DFT-PBE predicts that orthorhombic Na2PdS2 (Cmc21) has a ΔHf of -0.85 eV atom⁻¹.

DFT-r2SCAN predicts that SrCeN2 (Pmmm) has a ΔHf of -1.31 eV atom⁻¹.

DFT-r2SCAN predicts that orthorhombic Mn3Ni2PdAs3 (Imm2) has a ΔHf of -0.40 eV atom⁻¹.

r2SCAN+U predicts that Fe3O5(OH) (Cmc21) has a ΔHf of -1.24 eV atom⁻¹.

r2SCAN+rVV10 predicts that trigonal Tl6HgO4 (P-3m1) has a ΔHf of -0.64 eV atom⁻¹.

DFT-r2SCAN predicts that CuCr2O4(SO4)2 (P-1) has a ΔHf of -1.50 eV atom⁻¹.

DFT-r2SCAN gives hexagonal ScNb3S6 (P6322) a ΔHf of -1.61 eV atom⁻¹.

r2SCAN+U predicts that trigonal SrBi2O6 (P-31m) has a ΔHf of -1.59 eV atom⁻¹.